tetragonal Hf$_{6}$ZrTiO$_{2}$ in No. 123 / r2SCAN+D3(BJ) / E$_{form}$ -1.12 eV/atom
CuBGeS4 in I-4 / WC (remark: doubtful: it includes the strain energy of another functional's geometry) / E$_{form}$ -0.40 eV/atom
orthorhombic CsNa$_{2}$Bi in No. 59 / DFT-PBEsol / Debye temperature Θ$_{D}$ from the average sound velocity 120.3 K
MnCrB4 in P6/mmm / DFT-r2SCAN / magnetization M 0.79 μ_B/atom
monoclinic Sr$_{2}$GeO$_{2}$S$_{2}$ in No. 12 / PBEsol+D3 / calculated energy gap 2.03 eV
orthorhombic TiSe$_{5}$ in No. 63, (010) plane strained biaxially by +2.4% / r2SCAN+rVV10 / atomic volume 25.3 Å^3/atom
triclinic C$_{6}$H$_{14}$F$_{2}$N$_{2}$O$_{10}$Sn$_{2}$ in No. 2, 3 GPa / GLLB-SC / harmonic mean of the directional hole effective masses 2.155 m_0
tetragonal Cs$_{2}$Ca$_{2}$PAs in No. 99 / AM05 / atomic volume 35.3 Å^3/atom
cubic HfCrRuAl in No. 216, (111) plane strained biaxially by +2.4% / SevenNet-0 (machine-learned potential) / strain energy 11.81 meV atom⁻¹ / average in-plane normal stress (+ tensile, − compressive) 5.243 GPa
FePSe in P21/c, +1.5% uniaxial strain along [001] / DFT-PBEsol (remark: doubtful: the gap is so narrow that the bands may be inverted) / harmonic mean of the directional hole effective masses 0.928 m_0
MgNi2Cl6 in C2/m / rVV10 / isotropic shear modulus μ (Hill approximation) 14.82 GPa / VRH Young's modulus 38.04 GPa / largest atomic spin magnetic moment 1.493 μB / Poisson's ratio (Voigt–Reuss–Hill average) 0.283
MnMoS4Cl in P4/nmm / DFT-HSE06 / magnetization M 0.00 μ_B/atom